Zr4ON [P-3m1] by phonons alone in r2SCAN, at 300 K => electron mean free path λ at 300 K (r2SCAN) 4.2 nm
alpha-WB [I41/amd] by phonons alone in r2SCAN, at 300 K => electron mean free path λ at 300 K (r2SCAN) 7.6 nm
cubic InNi2Sc [#225] by phonons alone in r2SCAN, at 300 K => electron mean free path λ at 300 K (r2SCAN) 7.0 nm
CGaTa2 MAX phase [#194] by phonons alone in r2SCAN, at 300 K => electron mean free path λ at 300 K (r2SCAN) 7.3 nm
orthorhombic S3Sc4 [#65] by phonons alone in r2SCAN, at 300 K => electron mean free path λ at 300 K (r2SCAN) 5.2 nm
H-phase AlNTi2 by phonons alone in r2SCAN, at 300 K => electron mean free path λ at 300 K (r2SCAN) 8.3 nm
YCu4P2 [P42/mnm] by phonons alone in r2SCAN, at 300 K => electron mean free path λ at 300 K (r2SCAN) 11.9 nm
AsCV2 MAX phase by phonons alone in r2SCAN, at 300 K => electron mean free path λ at 300 K (r2SCAN) 4.4 nm
Zr4CN3 [C2/m] by phonons alone in r2SCAN, at 300 K => electron mean free path λ at 300 K (r2SCAN) 6.5 nm
KNa2 [P-3m1] by phonons alone in r2SCAN, at 300 K => electron mean free path λ at 300 K (r2SCAN) 18.5 nm
trigonal Al6Pd5 [#164] by phonons alone in r2SCAN, at 300 K => electron mean free path λ at 300 K (r2SCAN) 11.8 nm
orthorhombic GeHoPt [#62] by phonons alone in r2SCAN, at 300 K => electron mean free path λ at 300 K (r2SCAN) 6.0 nm
orthorhombic IrNZr3 [#63] by phonons alone in r2SCAN, at 300 K => electron mean free path λ at 300 K (r2SCAN) 4.4 nm
tetragonal PdSb2Tb [#129] by phonons alone in r2SCAN, at 300 K => electron mean free path λ at 300 K (r2SCAN) 4.4 nm
MgNi3Si2 [P63/mmc] by phonons alone in r2SCAN, at 300 K => electron mean free path λ at 300 K (r2SCAN) 11.5 nm
hexagonal CaZn5 [#191] by phonons alone in r2SCAN, at 300 K => electron mean free path λ at 300 K (r2SCAN) 10.9 nm
rhombohedral C2N2TaZr3 [#166] by phonons alone in r2SCAN, at 300 K => electron mean free path λ at 300 K (r2SCAN) 5.2 nm
orthorhombic OPbZr3 [#63] by phonons alone in r2SCAN, at 300 K => electron mean free path λ at 300 K (r2SCAN) 1.5 nm
Nd2MgGe2 [P4/mbm] by phonons alone in r2SCAN, at 300 K => electron mean free path λ at 300 K (r2SCAN) 6.7 nm
orthorhombic HoPt [#63] by phonons alone in r2SCAN, at 300 K => electron mean free path λ at 300 K (r2SCAN) 8.7 nm
monoclinic Hf5N5Zr [#12] by phonons alone in r2SCAN, at 300 K => electron mean free path λ at 300 K (r2SCAN) 5.2 nm
Pt5Ge2 [C2/c] by phonons alone in r2SCAN, at 300 K => electron mean free path λ at 300 K (r2SCAN) 5.1 nm
Er2CuGa [P4/mmm] by phonons alone in r2SCAN, at 300 K => electron mean free path λ at 300 K (r2SCAN) 4.5 nm
Pd5B2 [C2/c] by phonons alone in r2SCAN, at 300 K => electron mean free path λ at 300 K (r2SCAN) 8.5 nm